Calculated properties

Within PET-OMat-S (machine-learned potential), NbTiSn₂Se₈ in C2/m is found to have a bulk modulus of 29 GPa. Ti₃TaMg₂C₂ in P3m1 was studied in PET-MAD-S 1.6 (machine-learned potential), where its bulk modulus equals 112 GPa. Within PET-MAD-S 1.6 (machine-learned potential), Zr₂BiAs in R-3m is found to have a bulk modulus of 93 GPa. ScSbS in P4/nmm was studied in PBEsol, where its bulk modulus equals 82 GPa. Fe3CuN in Pm-3m was studied in LDA, where its bulk modulus equals 269 GPa. Within PBEsol, TaIr₂ in Fd-3m is found to have a bulk modulus of 322 GPa. SrPdCl₆ in R-3 was studied in LDA, where its bulk modulus equals 42 GPa. Within WC, KTaO3 in Pm-3m (started as P4mm) is found to have a bulk modulus of 202 GPa. In experiments on it, the bulk modulus is 235 GPa (cubic perovskite, adiabatic). Within optB88-vdW, AuSnSb in F-43m is found to have a bulk modulus of 62 GPa. Within PET-OMat-S (machine-learned potential), InGa2BP4 in R3m is found to have a bulk modulus of 78 GPa. Within SevenNet-l3i5 (machine-learned potential), Mg6S2SeTe3 in P3m1 is found to have a bulk modulus of 40 GPa. FrK₂AgAu₂As₂ in C2/m was studied in PET-MAD-S 1.6+D3(BJ) (machine-learned potential), where its bulk modulus equals 26 GPa.